At the LDA level, Cd3Zn3C2S2 (Cmm2, no. 35) (remark: doubtful: it includes the strain energy of another functional's geometry) shows an E_f of 0.39 eV/atom.

At the SevenNet-0 (machine-learned potential) level, NiZrP2 (P4/nmm) shows an E_f of -0.96 eV/atom.

At the LDA level, titanium dioxide(B) (remark: doubtful: it includes the strain energy of another functional's geometry) shows an E_f of -3.41 eV/atom. In the lab, TiO2 (phase not stated) shows a formation enthalpy of -944 kJ/mol (298 K).

According to PBE, BAlAsSb (R3m, no. 160) has an E_f of 0.03 eV/atom.